Task: estimate the r²SCAN with spin-orbit coupling result for BiISe [Pnma].
Answer: r2SCAN+SOC band gap 1.11 eV
Experiment gives it an optical gap of 1.28 eV (optical absorption).

Task: estimate the r²SCAN0 result for B2O3 [P61].
Answer: formation energy -2.52 eV atom⁻¹
Experimentally, B2O3 (amorphous) has a formation enthalpy of -2.6005 eV/atom (298 K, glass).

Task: estimate the r2SCAN meta-GGA result for PbHgO3 (lead mercury oxide) [R3c].
Answer: crystallographic density D_x 10.75 g/cc, energy relative to competing phases 33 meV atom⁻¹, cohesive energy 3.07 eV atom⁻¹ and total density of states (TDOS) at E_F 0.05 per eV per atom

Q: What does r²SCAN+rVV10 give for Ta11W3Pd2Se2 [P4mm]?
A: The formation energy is -0.30 eV atom⁻¹.

Q: What does r²SCAN+U+V (U and V by linear response) give for HKO6Os2 [C2] (element: Os)?
A: The r2SCAN+U+V max. site moment is 1.23 μB.

Q: What does r2SCAN meta-GGA give for the Li-Sr compound Li8Sr [P4/nnc]?
A: The formation energy is 0.04 eV atom⁻¹.

Task: estimate the r2SCAN meta-GGA result for AgTaS3 (silver tantalum sulfide) [Pmn21].
Answer: net spin moment 0.00 Bohr magnetons per atom

Q: What does r2SCAN meta-GGA give for MnCoAs (manganese cobalt arsenide) [P4/nmm]?
A: The net spin moment is 0.00 Bohr magnetons per atom.

Q: What does r2SCAN meta-GGA give for YFeGeSi [Cmcm]?
A: The net spin moment is 0.00 Bohr magnetons per atom.

Q: What does HSE06 hybrid DFT give for TlF2 (thallium fluoride) [P4/mmm]?
A: The V/N is 16.2 Å³/atom.

Task: estimate the r²SCAN+rVV10 result for Au2HgSiTe4 [I222].
Answer: formation energy -0.06 eV atom⁻¹

Task: estimate the HSE06 hybrid DFT result for Ba2AcNbO6 (barium actinium niobium oxide) [P21].
Answer: calculated smallest direct gap 5.07 eV